* ScGaO3 (space group C2/m), element: O: r2SCAN surface oxygen vacancy formation energy 5.14 eV
* olivine-type InLiGeO₄: r2SCAN surface oxygen vacancy formation energy 3.09 eV
* VSmO₃ (space group Pnma): r2SCAN+U surface oxygen vacancy formation energy 5.23 eV
* MgW2O6 (space group Pmn21): r2SCAN+U surface oxygen vacancy formation energy 4.27 eV
* AgFeV2O7 (space group P-1): r2SCAN+U surface oxygen vacancy formation energy 2.22 eV
* o-MnErO₃: r2SCAN+U surface oxygen vacancy formation energy 3.87 eV
* double perovskite NbScBa₂O₆: r2SCAN surface oxygen vacancy formation energy 5.81 eV
* V₄NaO₉ (space group Pc): r2SCAN+U surface oxygen vacancy formation energy 2.96 eV
* MgTeO4 (space group P2/c): r2SCAN surface oxygen vacancy formation energy 1.40 eV
* CrVO4-type VInO₄: r2SCAN surface oxygen vacancy formation energy 3.36 eV
* Ca2ZnSi2O7 (space group P-421m), element: O, face: (0 0 1): r2SCAN surface oxygen vacancy formation energy 5.14 eV
* La3MoO6 (space group R-3): r2SCAN+U surface oxygen vacancy formation energy 5.17 eV